DFT results

crystal  symmetry  system  theory  remark  result
CdIr$_{2}$Se$_{4}$  No. 12  -  r²SCAN  -  net magnetic moment 0.00 μB per atom
LiZn$_{2}$GeO$_{3}$N  No. 31  -  a calculation of effective masses (r²SCAN on HSE06's structure, without spin-orbit coupling)  -  distance from the electrons' edge to the other spin's 0.00 eV; electrons' distance to the next band at their edge 3.67 eV; holes' least distance to the next band, among the states near their edge 0.00 eV; hole mass in the lightest direction 1.14 mₑ; hole mass in the heaviest direction 5.43 mₑ; distance from the holes' edge to the other spin's 0.00 eV
Zr$_{6}$MoTe$_{2}$  No. 189  -  r²SCAN+rVV10  the magnetic order is undecided  net magnetic moment 0.13 μB per atom
ReRu$_{2}$Al$_{3}$Ge$_{2}$  No. 99  -  r²SCAN  -  density 9.19 g/cm³; energy above competing phases 24 meV/atom; cohesive energy 5.30 eV/atom; states at Fermi level 0.11 per eV per atom
VAl$_{3}$B$_{8}$  No. 191  -  r²SCAN  -  net magnetic moment 0.00 μB per atom
Ag$_{5}$NiCo$_{3}$MnO$_{10}$  No. 5  -  r²SCAN+U  -  volume 11.2 Å³ per atom
La$_{3}$GaO$_{6}$  No. 36  (131) slab  r²SCAN  -  surface energy 1.09 J/m²
FeCo$_{3}$AlSi  No. 156  -  r²SCAN  -  bulk modulus 220 GPa
NaBiTe$_{2}$  No. 166  -  r²SCAN+rVV10  -  density 6.27 g/cm³; energy above competing phases -62 meV/atom; cohesive energy 2.82 eV/atom
DyYbMg$_{6}$  No. 123  -  r²SCAN  -  volume 24.5 Å³ per atom
CaScO2  Fd-3m  -  r²SCAN  -  density 4.01 g/cm³; energy above competing phases 91 meV/atom; cohesive energy 6.09 eV/atom; states at Fermi level 0.32 per eV per atom
Sc$_{2}$ZrN$_{2}$  No. 71  -  r²SCAN  -  formation energy -1.67 eV per atom
B21O24N5  R32  -  r²SCAN, quasi-harmonic to first order  relaxed again to a c axis 10% shorter than its try's  mean linear thermal expansion at 300 K by r2SCAN 21.3 10⁻⁶/K; mean Grüneisen parameter at 300 K by r2SCAN 0.14; thermal pressure coefficient at 300 K by r2SCAN 0.16 MPa/K
Zn2AsI  Pmmn  (001) surface  r²SCAN+rVV10  -  surface energy 0.12 J/m²
MoB$_{2}$O$_{6}$  No. 5  gap: HSE06, wavelength: 589, thickness: 500  r²SCAN  -  computed Kane energy of the transition across the least direct gap 0.03 eV
KSr$_{3}$Cd$_{2}$Ga$_{3}$Ge$_{18}$  No. 146  -  r²SCAN+rVV10  -  volume 23.3 Å³ per atom